{"compound": "molybdenum", "space_group": "Im-3m", "system": "in compression along [110], other stresses relaxed", "method": "DFT (r2SCAN)", "separation r(Mo–Mo) of the neighboring atoms pulled apart most under compression to 10% strain [Å]": 3.268, "separation r(Mo–Mo) of the neighboring atoms pulled apart most under compression to 11% strain [Å]": 3.294, "separation r(Mo–Mo) of the neighboring atoms pulled apart most under compression to 12% strain [Å]": 3.326, "separation r(Mo–Mo) of the neighboring atoms pulled apart most under compression to 13% strain [Å]": 3.361, "separation r(Mo–Mo) of the neighboring atoms pulled apart most under compression to 14% strain [Å]": 3.413}
{"compound": "reaction Cu(dmap)* → Cu* + dmap* on Cu(111)", "system": "dmap: 1-dimethylamino-2-propoxide", "method": "rev-vdW-DF2", "copper-nitrogen distance in the activated complex (bond being broken) [Å]": 3.01, "modulus of the imaginary harmonic frequency of the transition structure on a rigid slab [cm^-1]": 22, "Bader charge on the adsorbate in the transition state (net) [e]": -0.52, "ΔZPE‡ (forward) [eV]": -0.06}
{"compound": "K_i in amorphous Zn2SiO4", "system": "charge +1, mean over cells", "method": "PBEsol on r²SCAN geometries", "remark": "not checked against measurements; a learned potential made the glass; a lower path may be missing", "activation barrier for moving 10 Å from the ground-state site [eV]": 2.40}
{"compound": "polar orthorhombic (Pca21) HfO2 with Al on 6.25% of the cation sites and Ta on 6.25% of the cation sites", "system": "stress-free, one quasi-random Hf28Al2Ta2O64 cell, uniform polarization reversal through the tetragonal structure", "method": "HSE06 on r²SCAN+rVV10 geometries", "remark": "not checked against measurements; the tetragonal structure is distorted", "polarisation switching barrier [meV per formula unit]": 43.2}
{"compound": "SiO2 on Si(001) (model 2)", "system": "Si dangling bond (backed by three Si, a centre of the Pb family) near the interface, 1.2 Å into the Si from interface 2, total charge 0, reaction: Si-H + H2O → Si-OH + H2", "method": "HISS + transition-state theory with a kT/h prefactor", "remark": "one path at one site in one model; a route with other bond changes is lower; not checked against measurements", "log10 of the ZPE-corrected forward rate constant in s⁻¹ at 125 °C": -11.1, "log10 of the ZPE-corrected forward rate constant in s⁻¹ at 400 °C": -1.1, "log10 of the ZPE-corrected reverse rate constant in s⁻¹ at 125 °C": -15.7, "log10 of the ZPE-corrected reverse rate constant in s⁻¹ at 400 °C": -3.8}
{"compound": "process MoBr(CO)4(g) + e⁻ → Mo(CO)4(g) + Br⁺(g) + 2e⁻", "method": "PBE0-D3(BJ)//ωB97X-D3(BJ)", "remark": "not checked against measurements", "Eth (thermochemical, 0 K) [eV]": 14.29}
{"compound": "a-Al2O3 (7.2 OH/nm²)", "system": "surface Al atom (bonded to 4 O, and to O of the adsorbate; 1.8 Å below the adsorbate-free surface's top heavy atom) beside reacted CF3COOH (split into C2F3O2 (on Al) and H (on O)), coverage 0.90 per nm²", "method": "HSE06 ΔSCF on r²SCAN+rVV10 geometries", "remark": "its lab check passed, but had no case like this; one small patch, and a learned potential made the glass; the surface is metastable, as it has a lower form; its calibration, in a metal, may not carry over; other products may be lower", "EB(Al 2p3/2) (adsorbate-free surface E_vac = 0, calibrated to one experimental line) [eV]": 79.67}
{"compound": "CH2C(O)CHCC(CC)CC(ads) on Ru(10-11)", "method": "RPBE//rev-vdW-DF2", "remark": "the same calculation in rev-vdW-DF2 missed its lab check", "formation energy w.r.t. CH4(g) + H2O(g) + H2(g) [eV]": 13.45}